Simulation summary

[PBEsol+DMFT] MnAlGe [I4mm, no. 107]: largest lasting moment of a d shell in the paramagnet = 0.130 μB, largest instantaneous moment of a d shell = 1.836 μB
[PBEsol+DMFT] Ni3CuO [Pm-3m]: largest lasting moment of a d shell in the paramagnet = 0.233 μB, largest instantaneous moment of a d shell = 1.014 μB
[PBEsol+DMFT] Fe3Te8 [R-3, no. 148], Ni_Fe, 1 of 9 replaced: largest lasting moment of a d shell in the paramagnet = 1.158 μB, largest instantaneous moment of a d shell = 1.949 μB
[PBEsol+DMFT] TaWV2S8 [P-6m2, no. 187], H_i^0, 36 atoms per supercell: largest lasting moment of a d shell in the paramagnet = 0.564 μB, largest instantaneous moment of a d shell = 1.853 μB
[PBEsol+DMFT] MgNi(10-10) surface [P63/mmc, no. 194], 4.3 Å thick layer: largest lasting moment of a d shell in the paramagnet = 0.180 μB, largest instantaneous moment of a d shell = 0.890 μB, mass enhancement of the quasiparticles = 1.520
[PBEsol+DMFT] V2PdAgS4 [P-3m1], (11-20) surface, 4.7 Å film: largest lasting moment of a d shell in the paramagnet = 0.595 μB, largest instantaneous moment of a d shell = 1.863 μB, mass enhancement of the quasiparticles = 1.380
[PBEsol+DMFT] FeRh4CuGa2 [P4/mmm, no. 123]: largest lasting moment of a d shell in the paramagnet = 2.981 μB, largest instantaneous moment of a d shell = 3.115 μB
[PBEsol+DMFT] FeNi4 [R-3m, no. 166], Au_Ni (next to 3 Fe and 9 Ni), 1 of 28 replaced: largest lasting moment of a d shell in the paramagnet = 2.096 μB, largest instantaneous moment of a d shell = 2.518 μB